DFT results

Crystal & Symmetry & Case & Functional & Remark & Result \\
\hline
niobium lead silicide (Nb10PbSi) & C2/m & - & DFT-r2SCAN & - & DOS within ~0.4 eV of EF 0.827 states/eV per atom \\
magnesium copper gallium telluride (Mg2CuGaTe4) & I-42m & - & DFT-r2SCAN & - & compression modulus 45 GPa \\
In2Al3As2Sb3 & Imm2 & - & DFT-PBEsol & - & compression modulus 55 GPa \\
BaInGa3 intermetallic & I-4m2 & - & vdW-DF2 & - & formation energy from the elements -0.42 eV per atom \\
strontium vanadium nickel arsenide (SrVNiAs2) & I-4m2 & - & N12 & - & magnetization M 0.18 μB/atom \\
potassium scandium sulfide (KScS2) & P-3m1 & - & PET-OMat-S+D3(BJ) (machine-learned potential) & - & elastic tensor component C44 28.13 GPa; VRH Poisson's ratio 0.251; aggregate compressional wave velocity VP 5.905 km/s; vt (polycrystal) 3.405 km/s; ΘD (elastic) 398.3 K \\
Ag2CoSiO4 & I-42m & - & SevenNet-0 (machine-learned potential) & - & compression modulus 105 GPa \\
Ge2SnS3Se3 & P3m1 & - & HSE06+D3(BJ) & - & calculated minimum vertical band gap 1.102 eV \\
Ir7Cd intermetallic & Fm-3m & same cell size and shape as Ir7In & SCAN & doubtful & DOS within ~0.2 eV of EF 0.733 states/eV per atom \\
InGa2BSb4 & Pm & +1% isotropic strain within the (001) plane & MACE-MPA-0 (machine-learned potential) & - & strain energy per atom 1.539 meV atom⁻¹; mean in-plane stress (negative in compression) 0.869 GPa \\
CsK2InCl6 & R3 & - & PET-MAD-S 1.6+D3(BJ) (machine-learned potential) & - & compression modulus 17 GPa \\
CsVN2 & Fd-3m & - & DFT-PBEsol & without LO-TO splitting & maximum zone-center phonon frequency (no LO-TO splitting) 1036 cm⁻¹ \\